First-principles data

At the r²SCAN+rVV10 level, O3SbTl [P-31c, #163] shows an enthalpy of formation of -1.4 eV/atom.
At the HSE06 level, TlBiO2 (thallium bismuth oxide) [Pmm2, #25] shows an enthalpy of formation of -0.9 eV/atom.
At the r²SCAN+rVV10 level, BrO2Tl5 [P21/m, #11] (NM calculation) shows an enthalpy of formation of -0.7 eV/atom.
At the r²SCAN+rVV10 level, ordered Hg0.2Zn0.8Te [I-4, #82] shows an enthalpy of formation of -0.5 eV/atom.
At the r2SCAN level, LuCuSe2 [P3m1] shows an enthalpy of formation of -1.4 eV/atom.
According to r2SCAN, the Lu-Rh compound LuRh3 [P63/mmc, #194] has an enthalpy of formation of -0.6 eV/atom.
According to r2SCAN, rhombohedral double perovskite Ba2BiO6Ta has an enthalpy of formation of -2.8 eV/atom.
According to r²SCAN+rVV10, Hf3AlN [Cmcm] has an enthalpy of formation of -1.1 eV/atom.
According to r2SCAN, the Pt-Ga compound Pt2Ga3 [P-3m1, #164] has an enthalpy of formation of -0.6 eV/atom.
According to r²SCAN+rVV10, BaNiO2 (barium nickel oxide) [Cmcm, #63] has an enthalpy of formation of -2.1 eV/atom.
At the r²SCAN+rVV10 level, TlTaO2I2 [Amm2] shows an enthalpy of formation of -1.7 eV/atom.
At the PBE level, Y2Zr2Te5 [P-3m1] shows an enthalpy of formation of -1.0 eV/atom.
According to r²SCAN+rVV10, Cs2Ni3P3 (cesium nickel phosphide) [P-6m2, #187] has an enthalpy of formation of -0.5 eV/atom.
According to r²SCAN+rVV10, RbNaF2 [P4/nmm] has an enthalpy of formation of -2.9 eV/atom.
According to r²SCAN+rVV10, BaPtSe6 (barium platinum selenide) [R-3, #148] has an enthalpy of formation of -0.8 eV/atom.
At the r²SCAN+D4 level, Al2CF2 [P-3m1] shows an enthalpy of formation of -1.8 eV/atom.
According to r²SCAN+rVV10, AsBr2HfZr [P3m1, #156] has an enthalpy of formation of -1.3 eV/atom.
According to HSE06, As2LiO7Sc [C2, #5] has an enthalpy of formation of -2.0 eV/atom.
At the optB86b-vdW level, hafnium diselenide [R-3m, #166] shows an enthalpy of formation of -1.3 eV/atom.
At the r²SCAN+rVV10 level, CuFRaS [P4/nmm, #129] shows an enthalpy of formation of -2.2 eV/atom.
According to r2SCAN, Ga3P2Si5 [R3m, #160] has an enthalpy of formation of -0.2 eV/atom.
At the r2SCAN level, Li3Mg3Al2Si (lithium magnesium aluminum silicide) [P-62m, #189] shows an enthalpy of formation of -0.1 eV/atom.
At the vdW-DF-cx level, the K-Bi compound KBi [P4/mmm, #123] shows an enthalpy of formation of -0.4 eV/atom.
At the r2SCAN level, KPt6B4 (potassium platinum boride) [P-3m1, #164] shows an enthalpy of formation of -0.3 eV/atom.
According to HSE06, Mg2H2Te [P-3m1] has an enthalpy of formation of -0.4 eV/atom.
According to PBE, the Y-Au-Al compound YAu2Al [P63/mmc, #194] has an enthalpy of formation of -0.8 eV/atom.
At the r2SCAN level, the Li-Pd-In compound LiPdIn2 [Fm-3m, #225] shows an enthalpy of formation of -0.5 eV/atom.
According to r2SCAN, HfIrSn [F-43m] has an enthalpy of formation of -0.8 eV/atom.
According to r2SCAN, Cs2SrV2O7 [R-3m] has an enthalpy of formation of -2.7 eV/atom.
According to r²SCAN+rVV10, BCl2H4K3 [I-4m2, #119] has an enthalpy of formation of -1.2 eV/atom.
At the r2SCAN level, LaAlN2 (lanthanum aluminum nitride) [C2/c, #15] shows an enthalpy of formation of -1.3 eV/atom.
At the r²SCAN+rVV10 level, IIn3Te4 [Cm, #8] shows an enthalpy of formation of -0.5 eV/atom.